Ni$_{2}$GeSb (No. 187)
functional: DFT (LDA)
formation energy: -0.22 eV/atom

LuCo$_{4}$Au (No. 216)
functional: vdW-DF
remark: doubtful: it includes the strain energy of another functional's geometry
formation energy: -0.18 eV/atom

TiSi$_{4}$C$_{5}$ (No. 82)
functional: BLYP
remark: doubtful: it includes the strain energy of another functional's geometry
formation energy: -0.22 eV/atom

CdZn$_{4}$Se$_{3}$Te$_{2}$ (No. 160)
functional: DFT (LDA)
remark: doubtful: it includes the strain energy of another functional's geometry
formation energy: -0.48 eV/atom

Heusler VCo$_{2}$Al
functional: DFT-PBEsol
formation energy: -0.43 eV/atom

CaAgSI (No. 166)
functional: r2SCAN+D3(BJ)
formation energy: -1.46 eV/atom

Li$_{3}$PS$_{4}$ (No. 215)
functional: DFT-HSE06
formation energy: -1.05 eV/atom

CaMg$_{2}$AsP (No. 156), 3/3 superlattice
functional: PBEsol+D3(BJ)
remark: doubtful: it includes the strain energy of another functional's geometry
formation energy: -0.96 eV/atom

Ga$_{2}$AlPSb$_{2}$ (No. 156)
functional: r2SCAN+SOC
remark: doubtful: it includes the strain energy of another functional's geometry
formation energy: -0.26 eV/atom

Ta5V3W2Ru2 (I4mm)
functional: r2SCAN+SOC
formation energy: -0.21 eV/atom

ZnCd2Al2Te6 (P1)
functional: PET-MAD-S 1.6 (machine-learned potential)
formation energy: -0.57 eV/atom

ScTiMn4 (F-43m)
functional: AM05
remark: doubtful: it includes the strain energy of another functional's geometry
formation energy: 0.23 eV/atom

Sr2Cu (I4/mmm)
functional: r2SCAN+SOC
formation energy: 0.06 eV/atom

SnGe$_{4}$ (No. 160)
functional: PET-OMat-S (machine-learned potential)
formation energy: 0.04 eV/atom

Rb$_{2}$FeRuO$_{6}$ (No. 160)
functional: DFT-PBEsol
formation energy: -1.31 eV/atom

Ca4Ir3RhAg2 (Cm)
functional: DFT-PBEsol
formation energy: -0.25 eV/atom

RuB (No. 109)
functional: RPA@r2SCAN
formation energy: -0.22 eV/atom

B$_{3}$GaAlSb$_{5}$ (No. 160)
functional: r2SCAN+SOC
remark: doubtful: it includes the strain energy of another functional's geometry
formation energy: 0.28 eV/atom

Ag$_{2}$CuSn (No. 47)
functional: DFT (LDA)
remark: doubtful: it includes the strain energy of another functional's geometry
formation energy: 0.05 eV/atom

Ba$_{3}$Rh$_{6}$ZnCd$_{2}$ (No. 12)
functional: DFT-r2SCAN
formation energy: -0.27 eV/atom

Ca2In4SiGe3 (Cm)
functional: DFT-PBEsol
formation energy: -0.26 eV/atom

Sr$_{2}$Ru$_{4}$GaGeAs$_{2}$ (No. 38)
functional: SCAN+rVV10
formation energy: -0.65 eV/atom

LiNi2Sb (Fm-3m)
functional: RPA@r2SCAN
formation energy: -0.31 eV/atom

tetragonal RbK₃Na₄S₄ (I4mm)
functional: MACE-MPA-0 (machine-learned potential)
formation energy: -1.08 eV/atom